Crystal; Case; Theory; Remark; Result
clean Si(100)-p(2×2) with buckled dimers; one impact of a neutral 25 eV Ar atom, incidence angle 75° to the normal, impact parameters 1.56 Å (Si, at the top) and 1.55 Å (Si, 0.7 Å below the top), 0 K, depth zero at the highest host atom, positive inward, negative outward; r²SCAN molecular dynamics; one trajectory, not a mean; "projectile depth at 1.2 fs -3.05 Å; projectile depth at 7.1 fs -2.89 Å; projectile depth at 13 fs -2.72 Å; projectile depth at 18.9 fs -2.55 Å; projectile depth at 24.8 fs -2.38 Å; projectile depth at 30.7 fs -2.22 Å"
pristine Mo(110); one impact of a neutral 25 eV H atom, normal incidence, impact parameters 0.87 Å to top-layer Mo and 0.84 Å to Mo at depth 2.1 Å, slab at 0 K, depth measured from the topmost host atom, positive inward; r²SCAN molecular dynamics; "the slab is thin for this impact; one trajectory, not a mean; leaves out the loss to the electrons, which may be larger"; "projectile depth at 5.6 fs 0.72 Å; projectile depth at 6.5 fs 1.16 Å; projectile depth at 17.6 fs 6.22 Å; projectile depth at 30.5 fs 2.83 Å; projectile depth at 43.9 fs 6.33 Å; projectile depth at 56 fs 10.07 Å"
bare W(110); one impact of a neutral 25 eV H atom, incident along the normal, on a line that passes 0.87 Å from W at the top and 0.84 Å from W 2.1 Å below the top, slab at 0 K, depths below the host's highest atom, negative above it; r²SCAN molecular dynamics; "one trajectory, not a mean; leaves out the loss to the electrons, which may be larger"; projectile depth at 55.2 fs -2.63 Å
free monolayer of h-BN; one impact of a neutral 25 eV H atom, incident along the normal, on a line that passes 0.71 Å from B at the top and 0.73 Å from N at the top, slab at 0 K, depths below the host's highest atom, negative above it; r²SCAN molecular dynamics; one trajectory, not a mean; "projectile depth at 0.1 fs -2.76 Å; projectile depth at 1 fs -2.13 Å; projectile depth at 2 fs -1.50 Å; projectile depth at 2.9 fs -0.87 Å; projectile depth at 3.8 fs -0.34 Å; projectile depth at 3.9 fs -0.25 Å"